* orthorhombic ScHf₄Ti (No. 38): DFT-PBEsol D(E) averaged from about 0.2 eV below to about 0.2 eV above E_F 0.731 states/eV per atom
* tetragonal WTaPd₄ (No. 123): DFT (LDA) D(E) averaged from about 0.2 eV below to about 0.2 eV above E_F 0.732 states/eV per atom
* rhombohedral Ti₃Mg₂ (No. 166), (0001) biaxial strain, ε = -2.4%: LDA+SOC D(E) averaged from about 0.2 eV below to about 0.2 eV above E_F 1.511 states/eV per atom, largest atomic spin magnetic moment 0.617 μB, largest absolute orbital contribution to an atom's magnetic moment 0.012 μB
* B20 PtAl: DFT (LDA) D(E) averaged from about 0.2 eV below to about 0.2 eV above E_F 0.209 states/eV per atom
* cubic MgHfPd₂ (No. 225): LAK D(E) averaged from about 0.2 eV below to about 0.2 eV above E_F 0.538 states/eV per atom, ⟨v_F⟩ 6.398 10⁵ m/s
* Z-phase TaCrN: DFT-PBEsol D(E) averaged from about 0.2 eV below to about 0.2 eV above E_F 0.354 states/eV per atom, Voigt–Reuss–Hill shear modulus 187.3 GPa, Young's modulus (Voigt–Reuss–Hill average) 471.2 GPa, elastic modulus C11 610.2 GPa, elastic modulus C12 281.4 GPa, elastic modulus C13 151.4 GPa
* orthorhombic SbO₂At (No. 63), (001) biaxial strain, ε = -1%: optB86b-vdW (remark: doubtful) D(E) averaged from about 0.2 eV below to about 0.2 eV above E_F 0.335 states/eV per atom
* rhombohedral ZnZr₂N (No. 160): DFT-HSE06 D(E) averaged from about 0.2 eV below to about 0.2 eV above E_F 0.346 states/eV per atom, ⟨v_F⟩ 5.002 10⁵ m/s